First-principles data

At the r2SCAN, for one domain at 0 K level, AgGaSiO4 (space group R3c) shows a size of the longitudinal piezoelectric coefficient d along c of 5.9 pC/N.